Simulation summary

According to r2SCAN, YNbF6 [Imm2, #44] has a total magnetic moment per atom of 0.00 μ_B/atom.
According to r2SCAN, Ti2ReIr [Fm-3m] has a total magnetic moment per atom of 0.00 μ_B/atom.
According to r2SCAN+rVV10, K3Mn5Al2Ge2O18 [P1] has a total magnetic moment per atom of 0.00 μ_B/atom.
At the r2SCAN+U level, Ni7(TeO3)6Cl2 [R-3, #148] shows a total magnetic moment per atom of 0.00 μ_B/atom.
According to r2SCAN, YInHfTe5 [P2_1/m, #11] has a total magnetic moment per atom of 0.00 μ_B/atom.
At the r2SCAN level, TaNb2C3 [P63/mmc] shows a total magnetic moment per atom of 0.00 μ_B/atom.
According to r2SCAN+U, Mn2SiO5 [C2/c, #15] has a total magnetic moment per atom of 0.00 μ_B/atom.
According to HSE06, BiRuO4 [P-1, #2] has a total magnetic moment per atom of 0.00 μ_B/atom.
At the r2SCAN level, CaY6Co7C7 [P42/mmc] shows a total magnetic moment per atom of 0.00 μ_B/atom.
According to r2SCAN, Re4Mn [R-3m, #166] has a total magnetic moment per atom of 0.00 μ_B/atom.
According to r2SCAN+rVV10, Hf2MoO7 [P-1, #2] has a total magnetic moment per atom of 0.00 μ_B/atom.
According to r2SCAN, MnGaB [Cmmm, #65] has a total magnetic moment per atom of 0.00 μ_B/atom.
According to r2SCAN, Cr2MnGe [Pmmn, #59] has a total magnetic moment per atom of 0.94 μ_B/atom.
At the r2SCAN level, TaRh3Si [C2/m, #12] shows a total magnetic moment per atom of 0.00 μ_B/atom.
According to r2SCAN, Pt2IrO6 [P2/m, #10] (remark: the magnetic order is undecided) has a total magnetic moment per atom of 0.03 μ_B/atom.
At the r2SCAN level, CaCd2P2 [P-3m1, #164] shows a total magnetic moment per atom of 0.00 μ_B/atom.